Calculated properties

Compound, Method, Energy difference ΔE with respect to the starting configuration [eV]
"HfO2: the (−111) surface of monoclinic HfO2 with 1 N, 1 O and 2 H added, structure 9c365b", PBEsol, -0.08
"Si: the Si(001) surface with 2 F added, structure 988f36", PBEsol, 1.14
"SiO2: α-quartz with 1 C, 1 Na and 1 O added, in charge state +1, structure 66ce14", PBEsol, -0.08
"InAs: InAs with 4 As added, in charge state +1, structure 863adc", r²SCAN, -0.88
"AlN: AlN with 3 N, 1 Sc and 1 Si added, and 2 Al removed, in charge state +1, structure 11ab15", PBEsol, 0.59
"GaN: GaN with 1 C, 1 Si and 2 H added, and 1 Ga removed, in charge state +2, structure 075f81", PBEsol, -4.31
"MoS2: monolayer MoS2 with 1 Mo and 2 S removed, structure bf73ea", r²SCAN, -0.71
"ZrO2: monoclinic ZrO2 with 2 N and 3 H added, in charge state +1, structure 80b3bc", r²SCAN, 0.05
"In2O3: In2O3 with 2 Sn added and 3 In removed, in charge state −1, structure 4584dd", PBEsol, -0.39
"Al2O3: the α-Al2O3(0001) surface with 1 Cl, 1 F and 2 H added, and 1 O removed, structure a8e102", PBEsol, -1.20
"C: diamond with 4 H added, in charge state −1, structure cad9bd", PBEsol, -4.54
"TiN: the TiN(001) surface with 1 O, 1 Si, 2 Ti and 2 H added, and 1 N removed, structure 045fa3", PBEsol, 1.89